DFT results

At the r²SCAN+rVV10 level, Pt3WSe8 [C2/m] shows a W-site bond length averaged over the 6 nearest neighbours of 2.532 Å.
According to r2SCAN, W2TaHfO8 [C2/m] has a W-site bond length averaged over the 6 nearest neighbours of 2.040 Å.
According to r²SCAN+D3(BJ), WTi2S4Se2 [Cm] has a W-site bond length averaged over the 6 nearest neighbours of 2.440 Å.
According to r2SCAN, MoWTi2C4 [C2/m] has a W-site bond length averaged over the 6 nearest neighbours of 2.165 Å.